A neutral Li interstitial in SnSiO4 [P2] (36-atom cell, from the pure elements) was studied in GGA-PBE (remark: doubtful: it includes the strain energy of another functional's geometry), where its defect formation energy equals -2.0 eV.

A neutral native Te interstitial (Te_i) in rhombohedral ordered Cd0.5Zn0.5Te [R3m] (28-atom supercell, referenced to the pure elements) was studied in optB88-vdW (remark: doubtful: it includes the strain energy of another functional's geometry), where its defect formation energy equals 1.9 eV.

Neutral O at an interstitial site (O_i) in trigonal ordered Hf0.5Zr0.5SnS2Se2 [P3m1] (36-atom supercell, referenced to the pure elements) was studied in MACE-MPA-0 (machine-learned potential) (remark: doubtful: it includes the strain energy of another functional's geometry), where its defect formation energy equals -1.1 eV.

Within r²SCAN, neutral antisite Mg on the Si sublattice (Mg_Si) in rhombohedral HfMg2SiO6 [R3] (40-atom supercell, referenced to the pure elements) (remark: doubtful: it includes the strain energy of another functional's geometry) is found to have a defect formation energy of 5.7 eV.

Within PET-MAD-S 1.6 (machine-learned potential), neutral H at an interstitial site (H_i) in trigonal MoTiS3Se [P3m1] (24-atom supercell, referenced to the pure elements) (remark: doubtful: it includes the strain energy of another functional's geometry) is found to have a defect formation energy of 0.1 eV.

Neutral antisite S on the W sublattice (S_W) (site 1 of 3) in trigonal W3TaS7Se [P3m1] (36-atom supercell, referenced to the pure elements) was studied in rev-vdW-DF2 (remark: doubtful: it includes the strain energy of another functional's geometry), where its defect formation energy equals 5.5 eV.

The neutral S vacancy (V_S) (site 3 of 3) in trigonal Cd6S3SeTe2 [P3m1] (36-atom supercell, referenced to the pure elements) was studied in PBE+D3(BJ) (remark: doubtful: it includes the strain energy of another functional's geometry), where its defect formation energy equals 2.1 eV.

Within r²SCAN, neutral Li at an interstitial site (Li_i) in tetragonal Ge2SiN4 [I-42d] (28-atom supercell, referenced to the pure elements) is found to have a defect formation energy of 3.1 eV.